Computed values

compound; system; method; result
aqueous [TiO(C2H4NO2)2(OH)2]²⁻; "distorted octahedral, singlet, ligand bound by 2 amine N and 1 carboxyl O; ligand, in any protonation state: glycinate"; ωB97M-V/SMD//B3LYP-D4 with no outer waters; "HOMO energy -9.424 eV; LUMO energy (may be a diffuse state) 0.823 eV; continuum solvation energy -828.9 kJ/mol; dipole moment (about the center of mass) 9.92 D"
aqueous-phase [Cu(C₄H₄O₄)(H₂O)]−; "distorted T-shaped, singlet, ligand bound by 2 carboxyl O; ligand, in any protonation state: succinate"; ωB97M-V/SMD//B3LYP-D4 with no outer waters; "HOMO energy -8.164 eV; LUMO energy (may be a diffuse state) 0.679 eV; continuum solvation energy -339.0 kJ/mol; dipole moment (about the center of mass) 13.88 D"
[CrO₂(C₄H₅O₆)(OH)](aq); "tetrahedral, singlet, ligand bound by 1 alcohol O, protonated at alcohol O and carboxyl O ×2; ligand, in any protonation state: L-tartrate"; ωB97M-V/SMD//B3LYP-D4 with no outer waters; "HOMO energy -10.564 eV; LUMO energy (may be a diffuse state) -1.536 eV; continuum solvation energy -107.8 kJ/mol; dipole moment 11.59 D"
aqueous-phase [WO₃(C₂H₄NO₂)(C₂H₅NO₂)]−; "distorted octahedral, singlet, ligand bound by 1 amine N and 2 carboxyl O, protonated at amine N; ligand, in any protonation state: glycinate"; ωB97M-V/SMD//B3LYP-D4 with no outer waters; "HOMO energy -9.907 eV; LUMO energy (may be a diffuse state) 0.878 eV; continuum solvation energy -450.6 kJ/mol; dipole moment (about the center of mass) 22.22 D"
aqueous [NbO(C3H2O4)(C3H3O4)(H2O)2]; "distorted pentagonal bipyramidal, singlet, ligand bound by 4 carboxyl O, protonated at carboxyl O; ligand, in any protonation state: malonate"; ωB97M-V/SMD//B3LYP-D4 with no outer waters; "HOMO energy -10.385 eV; LUMO energy (may be a diffuse state) 0.438 eV; continuum solvation energy -204.5 kJ/mol; dipole moment 20.80 D"
Cd(SO₄)₂(H₂O)₄²⁻ (aq); "octahedral, singlet, ligand bound by 2 sulfuryl O; ligand, in any protonation state: sulfate"; ωB97M-V/SMD//B3LYP-D4 with no outer waters; "HOMO energy -9.755 eV; LUMO energy (may be a diffuse state) 0.605 eV; continuum solvation energy -851.9 kJ/mol; dipole moment (about the center of mass) 19.91 D"
[Hg(NH₂OH)(OH)(H₂O)₂]+ in water; "distorted seesaw, singlet, ligand bound by 1 amine N, protonated at O on N; ligand, in any protonation state: hydroxylamine"; ωB97M-V/SMD//B3LYP-D4 with no outer waters; "HOMO energy -10.910 eV; LUMO energy (may be a diffuse state) 0.222 eV; continuum solvation energy -368.9 kJ/mol; dipole moment (about the center of mass) 14.76 D"
aqueous [Ga(C3H4N2)2(OH)(H2O)3]²⁺; "octahedral, singlet, ligand bound by 2 ring N, protonated at ring N ×2; ligand, in any protonation state: pyrazole"; ωB97M-V/SMD//B3LYP-D4 with no outer waters; "HOMO energy -10.114 eV; LUMO energy (may be a diffuse state) 0.382 eV; continuum solvation energy -802.5 kJ/mol; dipole moment (about the center of mass) 9.70 D"